Calculated properties

hydroxylated (-111) surface of monoclinic HfO2 with 2.3 terminal and 2.3 bridging OH groups per nm², surface Hf atom (bonded to 6 O, and to N of the adsorbate; 1.8 Å below the adsorbate-free surface's top heavy atom; one of 2 alike) beside the adsorbed product of the step O-Hf(NMe2)3* + O3 → O-Hf(NMe2)2(NMeCH2-OOOH)* (earlier: Hf(NMe2)4 binds at O-H and loses NMe2 as HNMe2), adsorbed at a surface density of 0.76 × 10¹⁴ per cm² by HSE06 ΔSCF on r2SCAN+rVV10 geometries (remark: its lab check passed, but had no case like this; its calibration, in a metal, may not carry over; the product may have lower forms; less sure for a transition metal in a compound) → core-level Hf 4f7/2 binding energy (from the vacuum level of the adsorbate-free surface, calibrated to one measured line) 21.37 eV
α-cristobalite SiO2(101) with 4.9 Q³ silanols/nm², Hf atom (in C4H9Cl2HfO; bonded to O and 2 Cl, and to 2 O of the surface) of the adsorbed product of the step O-HfCl3* + tBuOH → O-HfCl2(OtBu)* + HCl (earlier: HfCl4 binds at O-H and loses Cl as HCl), adsorbed at a surface density of 0.61 × 10¹⁴ per cm² by PBEsol ΔSCF on r2SCAN+rVV10 geometries (remark: its lab check passed, but had no case like this; its calibration, in a metal, may not carry over; the product may have lower forms; less sure for a transition metal in a compound) → core-level Hf 4f7/2 binding energy (from the vacuum level of the adsorbate-free surface, calibrated to one measured line) 22.36 eV
Ru(0001) slab with an ordered (2×2) overlayer of O adatoms in threefold hcp positions (¼ monolayer), Hf atom (bonded to 4 I, and to O and 2 Ru of the surface) of intact adsorbed HfI4, adsorbed at a surface density of 0.99 × 10¹⁴ per cm² by PBEsol ΔSCF on r2SCAN+rVV10 geometries (remark: its lab check passed, but had no case like this; partly dissociated, with a bond stretched by over 18%; its calibration, in a metal, may not carry over; a bond of the surface opens; less sure for a transition metal in a compound) → core-level Hf 4f7/2 binding energy (from the Fermi level, calibrated to one measured line) 15.35 eV
Si(100)-(2×1), with one H on each dimer atom, Hf atom (in Cl3Hf; bonded to 3 Cl, and to Si of the surface) of the adsorbed product of the step Si-H* + HfCl4 → Si-HfCl3* + HCl, coverage 0.85 per nm² by HSE06 ΔSCF on r2SCAN+rVV10 geometries (remark: its lab check passed, but had no case like this; its calibration, in a metal, may not carry over; the product may have lower forms; less sure, as electrons probably drifted into a level that the hole pulls down; less sure for a transition metal in a compound) → core-level Hf 4f7/2 binding energy (from the vacuum level of the adsorbate-free surface, calibrated to one measured line) 21.65 eV